Simulation summary

a dielectric-dependent hybrid with spin–orbit coupling gives the AgTaO3/SrTiO3 interface, coherently strained to (001)-oriented SrTiO3 a hole barrier from AgTaO3 into SrTiO3 of 0.315 eV, a computed band gap Eg of AgTaO3 of 3.285 eV and a computed band gap Eg of SrTiO3 of 3.447 eV.
r2SCAN+rVV10 predicts that hexagonal WC(10-10) covered by orthorhombic SrZrO3(010) (remark: it rests on a soft mode; this method missed its lab check) has an out-of-plane static dielectric constant of the film of 34.5.
r2SCAN+rVV10 gives R-3m KLaS2(10-14) on I-42d CdSnAs2(110) a work of interfacial separation of 0.51 J/m2, a shortest nearest-neighbor distance across the interface of 2.58 Å and an interfacial dipole energy of -1.50 eV.
HSE06 with spin–orbit coupling predicts that the InxGa1−xP (x = 0.6875)/InxGa1−xAs (x = 0.75) interface, coherently strained to (001)-oriented InP has an electron barrier from In0.6875Ga0.3125P into In0.75Ga0.25As of -0.505 eV, a hole barrier from In0.6875Ga0.3125P into In0.75Ga0.25As of -0.376 eV, a computed band gap Eg of In0.6875Ga0.3125P of 1.329 eV and a computed band gap Eg of In0.75Ga0.25As of 0.448 eV.